Simulation summary

formula; symmetry; theory; result
Cu4Ga4Sr3; I-43m; r²SCAN; "imaginary part of the dielectric constant due to interband transitions at 0.5 eV 46; imaginary part of the dielectric constant due to interband transitions at 0.75 eV 28; imaginary part of the dielectric constant due to interband transitions at 1 eV 26; imaginary part of the dielectric constant due to interband transitions at 1.25 eV 27; imaginary part of the dielectric constant due to interband transitions at 1.5 eV 28; imaginary part of the dielectric constant due to interband transitions at 2 eV 20"
AgTe8Ti4; F-43m; r²SCAN+rVV10; "distance between the nearest silver and tellurium atoms 2.67 angstrom; distance between the nearest titanium and tellurium atoms 2.76 angstrom"